[r²SCAN] HgYb (Pm3̄m): unit cell dimension a = 3.702 Å, volumetric mass density = 12.23 g/cm3, average nearest-neighbour interatomic distance = 3.206 Å, minimum nearest-neighbour distance = 3.206 Å [experimental value: a = 3.735 Å (CsCl type, 298 K)]
[HSE03] Al₆Cu₂CoRh(112̄0) surface (P3m1), 8.1 Å slab: work function Φ = 4.65 eV
[LDA] NbSe₂Cl₂ (P1̄), point defect W_{Nb}, 1 in every 6 substituted (remark: doubtful: the moment doesn't fit the electron count, so bands are partly filled on this k-mesh): total magnetization of the cell = 0.700 μB, maximum atom-resolved spin moment = 0.164 μB
[LDA] Zn₄Pt₂Rh (I4/mmm), neutral point defect V_{Zn}, 28-atom supercell, elemental reference states (remark: doubtful: it includes the strain energy of another functional's geometry): defect formation enthalpy ΔHf = 2.48 eV
[GGA-PBEsol] Ca2Rh4InGa3 (P-4m2), neutral Ga vacancy (5-fold site), 30-atom cell: electronic density of states near the Fermi level (within about 0.4 eV) = 0.503 states/eV per atom
[r²SCAN] LaRh2P2 (Cmme), Hf substituting for La, 1 in 6: energy of substitution = 2.07 eV
[r²SCAN] Ca2AuGe2 (C2/m): unit cell dimension a = 10.73 Å, b-axis lattice constant = 4.458 Å, unit-cell parameter c = 10.78 Å, volumetric mass density = 6.192 g/cm3, average nearest-neighbour interatomic distance = 2.770 Å, β angle of the conventional unit cell = 118.5 °
[SevenNet-l3i5 (machine-learned potential)] AgPd₂Sr₂ (P4/mbm): elastic stiffness c44 = 23.89 GPa, ν_VRH = 0.336, longitudinal sound velocity vl (polycrystalline) = 3.380 km/s, transverse wave speed cT in a polycrystalline solid = 1.680 km/s, Debye temperature from elastic constants = 190.2 K
[EAM (force field)] AuPt(101̄0) surface (P6₃/mmc), 7.3 Å slab: E_surf = 1.43 J/m²
[r²SCAN] CdMg₂Se₃ (Cc): cell volume per atom = 27.1 Å^3/atom
[rVV10] NiRe2O8 (P-3m1) (remark: doubtful): average electron effective mass = 5.66 m_0
[HSE06] IrCoF₆ (R3̄), neutral point defect Co_{Ir}, supercell of 32 atoms (remark: doubtful: the run may have ended in a false, metastable or unconverged electronic or spin state): total magnetization of the cell = 16 μB, maximum atom-resolved spin moment = 3.243 μB